Simulation summary

HSE06+SOC predicts that hole-type charge carriers in Li₂Sb in P-62c has a Seebeck coefficient S at T = 600 K and doping concentration 1e+19 cm⁻³ of 8 μV K⁻¹ and a Seebeck coefficient S at T = 600 K and doping concentration 1e+21 cm⁻³ of 0 μV K⁻¹. r2SCAN+SOC predicts that Cr₂Y₃N₆ in C2/m has an orbital moment of Cr with magnetisation in the [0.54 0 1] direction of -0.023 μB. r2SCAN meta-GGA gives Al₄AuCoY₂ in Amm2 a magnitude of C_Q(Au) of 204 MHz and an Au NQR frequency ν_NQR (highest line) of 104 MHz. r2SCAN meta-GGA gives 197Au Mössbauer spectroscopy of AuCoSc₂C in P4/mmm a Mössbauer quadrupole splitting of gold of -0.18 mm/s, a principal component of the electric field gradient at the gold site of -1.69 ×10²¹ V/m² and an EFG asymmetry (Au) of 0.00. HSE06+SOC predicts that negative charge carriers (e⁻) in HgTlAsS₃ in Cmce has a peak thermoelectric power factor per relaxation time at 300 K of 16 ×10¹⁰ W/(m K² s), a peak thermoelectric power factor per relaxation time at 600 K of 32 ×10¹⁰ W/(m K² s) and a peak thermoelectric power factor per relaxation time at 900 K of 42 ×10¹⁰ W/(m K² s). r2SCAN meta-GGA predicts that CrHgPoO₆ in C2/c has a principal component of the electric field gradient at the mercury site of -65.8 ×10²¹ V/m², an EFG asymmetry (Hg) of 0.25, a magnitude of C_Q(Hg) of 616 MHz, a Hg NQR frequency ν_NQR (highest line) of 311 MHz and an EFG asymmetry (Cr) of 0.14. r2SCAN+rVV10 gives 197Au Mössbauer spectroscopy of AuBa₇Sb₂O₂ in I4/mmm a Mössbauer quadrupole splitting of gold of 0.34 mm/s, a principal component of the electric field gradient at the gold site of 3.19 ×10²¹ V/m² and an EFG asymmetry (Au) of 0.32. r2SCAN meta-GGA gives 197Au Mössbauer spectroscopy of AuCa₃ in Cmcm a Mössbauer quadrupole splitting of gold of 1.16 mm/s, a principal component of the electric field gradient at the gold site of 10.8 ×10²¹ V/m² and an EFG asymmetry (Au) of 0.27. r2SCAN+SOC predicts that RuMgSbO₆ in P4₂nm has a magnetocrystalline anisotropy constant of -1.98 MJ/m³ and a magneto-crystalline anisotropy energy E_MCA of -1.2 meV per magnetic atom. r2SCAN meta-GGA predicts that HfZrPt in Fmmm has a principal component of the electric field gradient at the hafnium site of -11.0 ×10²¹ V/m², a magnitude of C_Q(Hf) of 899 MHz and a Hf NQR frequency ν_NQR (highest line) of 174 MHz. r2SCAN meta-GGA gives SrTb2O4 in Pnma a Frohlich coupling strength for holes of 5.26 and a stabilisation energy of the hole polaron of 345 meV. r2SCAN+SOC gives Bi₂IrTi₆ in P-62m a magnetocrystalline anisotropy constant of 1.28 MJ/m³ and a magneto-crystalline anisotropy energy E_MCA of 0.46 meV per magnetic atom. r2SCAN with HSE06 band edges gives Hf5Ge3 on InAlP2(001) (remark: this method failed its lab check) an electron Schottky barrier of 1.21 eV and a hole Schottky barrier of 1.02 eV. r2SCAN with HSE06 band edges gives a Nb_Hf center in Hf₇Ca₂O₁₆ in R-3 (3a site at (0, 0, 0)) (remark: further charges may be stable) a (+/0) level relative to the valence band maximum of 4.25 eV, a (+/0) level's depth below the conduction band minimum of 1.72 eV, a (0/3−) level relative to the valence band maximum of 4.91 eV and a (0/3−) level's depth below the conduction band minimum of 1.07 eV. r2SCAN+rVV10 predicts that a neutral Vac_Sn center in SnCu₂Te₃ in Imm2 (Sn-rich conditions) (remark: ends as Cu on Sn's site, 4.4 Å from a vacancy of Cu) has an energy of formation of 0.93 eV. r2SCAN+SOC predicts that Mg2FeAsO6 in R3 has an orbital moment of Fe with magnetisation in the [0.06 1 0.02] direction of 0.016 μB and an orbital moment of Fe with magnetisation in the [1 0.41 0.33] direction of 0.016 μB. r2SCAN meta-GGA gives AuFe₂O in Ima2 a principal component of the electric field gradient at the gold site of 8.31 ×10²¹ V/m², an EFG asymmetry (Au) of 0.80, a magnitude of C_Q(Au) of 110 MHz and an Au NQR frequency ν_NQR (highest line) of 60.5 MHz. DD-RSH-CAM gives a C_Si center in orthorhombic dicalcium silicide (remark: further charges may be stable) a (+/0) level relative to the valence band maximum of 0.08 eV and a (+/0) level's depth below the conduction band minimum of 0.59 eV. r2SCAN meta-GGA gives InPt₂Mg₃La₃ in P-62m an EFG asymmetry (La) of 0.17 and an EFG asymmetry (Mg) of 0.25. r2SCAN meta-GGA predicts that 193Ir Mössbauer spectroscopy of CuIrNi₄ in C2/m has a Mössbauer quadrupole splitting of iridium of -0.30 mm/s, a principal component of the electric field gradient at the iridium site of -1.83 ×10²¹ V/m² and an EFG asymmetry (Ir) of 0.67. r2SCAN with HSE06 band edges predicts that a W_Ta center in lanthanum tantalate in Cmc2₁ (remark: further charges may be stable; The perfect crystal gains by a distortion that a defect or a carrier set off in another calculation, so it is probably unstable at 0 K, and these numbers are for the undistorted form) has a PL band width W(300 K) for hole capture by the 0 state of 0.69 eV. r2SCAN meta-GGA gives La2Au3Al4Si2 in Cmmm an EFG asymmetry (La) of 0.00 and an EFG asymmetry (Si) of 0.12. r2SCAN meta-GGA predicts that Ca4SnP in P4/mmm has a Ca 3d partial density of states at the Fermi level per eV per Ca atom of 0.22, a Sn 5s partial density of states at the Fermi level per eV per Sn atom of 0.009, a Sn 5p partial density of states at the Fermi level per eV per Sn atom of 0.038 and a P 3p partial density of states at the Fermi level per eV per P atom of 0.024. HSE06 hybrid DFT predicts that a Cuᵢ center in TiCu₂Se₃ in C2/m has a (+/0) level relative to the valence band maximum of 0.61 eV and a (+/0) level's depth below the conduction band minimum of 0.23 eV. r2SCAN+rVV10 predicts that Hg₂MgTe₃ in Cmc2₁ has an RMS atomic displacement (Te, a axis, 298 K) of 0.150 Å, a root-mean-square displacement of tellurium atoms along b at 298 K of 0.151 Å and a √⟨u_c²⟩ of Te at 298 K of 0.147 Å. HSE06+SOC gives orthorhombic antimony(III) selenide a Seebeck coefficient S_a of the undoped material at 600 K of -40 μV K⁻¹, a Seebeck coefficient S_a of the undoped material at 900 K of -147 μV K⁻¹, a thermopower S (undoped, b direction, 600 K) of -830 μV K⁻¹ and a Seebeck coefficient S_c of the undoped material at 600 K of 104 μV K⁻¹. r2SCAN meta-GGA gives AuPt₆Mn in P4/mmm a magnitude of C_Q(Au) of 40.6 MHz and an Au NQR frequency ν_NQR (highest line) of 20.3 MHz. r2SCAN meta-GGA gives InCrZr₂ in P4/mmm a total magnon bandwidth W_mag of 275 meV. r2SCAN+rVV10 predicts that HgRbBrF₂ in P2₁/m has a principal component of the electric field gradient at the mercury site of -26.7 ×10²¹ V/m² and an EFG asymmetry (Hg) of 0.89. r2SCAN+SOC predicts that Zn2In2S5 in P63mc (remark: The undoped crystal's own electrons and holes change the coefficient by 10 μV/K or more up to 10¹⁹ per cm³ at 600 K and up to 10¹⁹ at 900 K, and the second set's often at heavier doping and lower temperature too. Those values, of which some even have their sign reversed, hang on the gap, and on giving electrons and holes the same relaxation time. r2SCAN usually makes a gap too narrow. HSE06 gives these bands a gap of 0.85 eV) has a conductivity-to-relaxation-time ratio (undoped, c direction, 300 K) of 0.0011 ×10¹⁸ per Ω m s and a conductivity-to-relaxation-time ratio (undoped, c direction, 600 K) of 0.094 ×10¹⁸ per Ω m s. HSE06+SOC gives electrons in elpasolite K2NaScF6 in Fm-3m a peak thermoelectric power factor per relaxation time at 600 K of 8.9 ×10¹⁰ W/(m K² s) and a peak thermoelectric power factor per relaxation time at 900 K of 14 ×10¹⁰ W/(m K² s). HSE06+SOC predicts that hole-type charge carriers in beta-indium monoselenide has a Seebeck coefficient S at T = 300 K and doping concentration 1e+21 cm⁻³ of 24 μV K⁻¹.